DFT results

Q: What does LAK on r2SCAN geometries give for an O atom (bonded to 2 In and 1 Ga at 1.84 to 2.20 Å) in InGaZnO<sub>4</sub> (amorphous, low density, 4.75 g/cm³) (defect-free, quenched sample 7) (remark: such values missed their lab check; a learned potential made the glass)?
A: The ¹⁷O quadrupole coupling constant (C_Q) is 4.51 MHz.